DFT results

crystal & space group & case & method & remark & result \\
\hline
HfNbTi2O8 & Pm & - & DFT (PBE) & - & enthalpy of formation -3.0 eV/atom \\
SrTiN$_{2}$ & P4/nmm, #129 & under 5 GPa & DFT (PBEsol) & without LO-TO splitting & highest-frequency Γ mode without LO–TO splitting 837 1/cm \\